Computed values

At the DD-RSH-CAM level, interstitial O in diamond (C) shows a r_min(O–C), charge state q = 0 of 1.25 angstrom.